pristine W(110), surface W atom (bonded to 10 W, and to 3 C of the adsorbate; 0.1 Å above the adsorbate-free surface's top heavy atom) beside intact adsorbed pyridine, coverage 0.88 × 10¹⁴ cm⁻² by r²SCAN+rVV10 -> minimum bond distance r_min(W–W) 2.74 angstrom, longest W–W bond length 3.20 angstrom, shortest surface–adsorbate W–C distance 2.19 angstrom, longest surface–adsorbate W–C bond 2.55 angstrom
hydroxylated m-ZrO₂(1̄11), bridging OH coverage 4.5 nm⁻², reaction O-[C6H11]* + Ru(EtCp)2 → O-Ru(EtCp)* + [C6H11]EtCp (Ru(EtCp)2 = bis(ethylcyclopentadienyl)ruthenium) at a full inhibitor layer of 3-hexyne (bound by hexyne + H* → C6H11*; 3.0 per nm²), less one molecule per cell,, 1.33 nm² slab cell, gas phase at 10 Pa by transition-state theory on rev-vdW-DF2//r²SCAN+rVV10 (remark: not checked against measurements; from a constrained structure, not a true saddle; the reference layer relaxed to a lower form; with estimated vibrations) -> log10[k(250 °C)/s⁻¹] for the adsorbed precursor state reacting -18.5
isolated Cr⁰–Rh⁰ atom pair, collision: head-on, energy: CM frame, electronic state: lowest found by scalar-relativistic CCSD(T) (remark: not checked against measurements) -> internuclear separation at closest approach for E = 10 eV 1.406 angstrom, internuclear separation at closest approach for E = 30 eV 1.231 angstrom, internuclear separation at closest approach for E = 100 eV 1.010 angstrom, internuclear separation at closest approach for E = 300 eV 0.802 angstrom, internuclear separation at closest approach for E = 1000 eV 0.598 angstrom, internuclear separation at closest approach for E = 3000 eV 0.4159 angstrom
breaking of the Ge–Cl bond in Ge(OH)₃-Cl by aqueous HF₂⁻, extra explicit waters: 3, etchant: 1 M, mechanism: associative by ωB97M-V/C-PCM//B3LYP-D4 (remark: this method missed its lab check) -> activation free energy at 25 °C (largest rise from the reactants or any earlier minimum) 10.0 kJ mol⁻¹, log₁₀(k_TST/s⁻¹) per bond (25 °C, [etchant] = 1 M) 11.0